DFT results

Within PET-MAD-S 1.6 (machine-learned potential), orthorhombic K2Au2HfTe4 (C222) is found to have an E_form of -0.78 eV per atom.
Within r2SCAN, orthorhombic Ba2CaV2O7 (Cmc2_1) is found to have a magnetic moment of 0.00 μB per atom.
trigonal Ti3MoSi2 (P-3m1) was studied in MS-PBEl (remark: doubtful: it includes the strain energy of another functional's geometry), where its E_form equals -0.53 eV per atom.
Within PBEsol, rhombohedral BaZrP2 (R-3m) is found to have an elastic Debye temperature θD of 341.4 K.